[PBEsol on HSE06 geometries] diamond cubic Si [Fd-3m], In on Si's site next to interstitial Co, charge 0, spin 1, about C3v symmetry, nucleus: Si with 4 Si at 2.35 to 2.36 Å, 4.51 Å from the atom with the most spin, mean of 3 alike: net spin on the atom (in its Voronoi cell) = 0.006 electrons
[r2SCAN on HSE06 geometries] polar orthorhombic HfO₂ [Pca2₁, #29], F_O–C_O, charge 0, spin 1/2, on the O site with 3 Hf at a mean 2.10 Å and the O site with 4 Hf at a mean 2.18 Å, about C1 symmetry, nucleus: C with 4 Hf at 2.14 to 2.23 Å, part of the defect and with the most spin (remark: this charge is never the stable one; the electron may be partly the host's own): net spin on the atom (in its Voronoi cell) = 0.670 electrons
[HSE06 hybrid DFT] zinc-blende GaP, Hᵢ–Vac_Ga, charge 0, spin 1, about C3v symmetry, nucleus: Ga with 4 P at 2.36 to 2.38 Å, 2.36 Å from the atom with the most spin, mean of 6 alike: net spin on the atom (in its Voronoi cell) = 0.017 electrons, net s spin on the atom (in its PAW sphere) = -0.002 electrons, net p spin on the atom (in its PAW sphere) = 0.008 electrons, net d spin on the atom (in its PAW sphere) = 0.009 electrons
[r2SCAN on HSE06 geometries] hexagonal La2O3 [P-3m1], Hf on La's site next to a vacancy of O, charge -3, spin 1, on the O site with 4 La at a mean 2.39 Å, about Cs symmetry, nucleus: Hf with 3 O at 2.04 Å, part of the defect, 3.44 Å from the atom with the most spin (remark: the ground state is unsure): net spin on the atom (in its Voronoi cell) = 0.102 electrons